Cd3 S3 Te1 Zn1 [P1, No. 1] / r²SCAN / lattice constant a: 4.198 Å / lattice constant b: 9.355 Å / lattice constant c: 11.06 Å
C2 N1 Zr6, (101)-cut slab, t_film ≈ 10 Å, surface ∥ parent {301}_tet / PBEsol / lattice constant a: 5.424 Å / lattice constant b: 11.37 Å / mean distance to the nearest neighbour: 2.204 Å / height between the outermost atoms: 7.894 Å
Ca2 Cu3 Ga4 In1 [P-4m2, No. 115], Ge_In defect, substituted fraction x = 1/4 / r²SCAN / lattice constant a: 4.154 Å / lattice constant c: 10.68 Å / mean distance from the doped site to its 8 nearest neighbours: 2.753 Å / change in volume per atom: -1.169 %
Ag1 Co1 Hf4 [P4/mmm, No. 123] / PBEsol / lattice constant a: 3.155 Å / lattice constant c: 11.14 Å / density: 13.19 g/cm³ / mean distance to the nearest neighbour: 2.847 Å / shortest distance between two atoms: 2.719 Å
N1 Ti3 Zn3 [Fd-3m, No. 227], Hf_Ti defect, substituted fraction x = 1/12 / r²SCAN / lattice constant a: 11.45 Å / mean distance from the doped site to its 2 nearest neighbours: 2.196 Å / change in volume per atom: 1.371 %
Au1 Cu1 Ge2 Sr1 [I-4m2, No. 119], Al_Ge defect, substituted fraction x = 1/10 / r²SCAN / lattice constant a: 4.379 Å / lattice constant c: 10.42 Å / mean distance from the doped site to its 5 nearest neighbours: 2.527 Å / change in volume per atom: 0.000 %
orthorhombic molybdic oxide, vanadium-for-Mo substitution, 25% V substitution / rVV10 / lattice constant a: 14.15 Å / lattice constant b: 3.694 Å / lattice constant c: 3.895 Å / mean distance from the doped site to its 4 nearest neighbours: 1.808 Å / change in volume per atom: -1.500 %
rock-salt lead(II) selenide [Fm-3m, No. 225], Pt_Pb defect, 3.7% Pt substitution / r2SCAN+rVV10 / lattice constant a: 6.109 Å / mean distance from the doped site to its 6 nearest neighbours: 2.709 Å / change in volume per atom: -1.538 %